First-principles data

formula & symmetry & theory & density [g/cm³] & mean distance to the nearest neighbour [Å] & mean distance from Ga to its 8 nearest neighbours [Å] & mean distance from Al to its 8 nearest neighbours [Å] \\
\hline
Ir4CuAl2Ga & Fmm2, #42 & DFT (r2SCAN) & 14.86 & 2.570 & 2.588 & 2.589 \\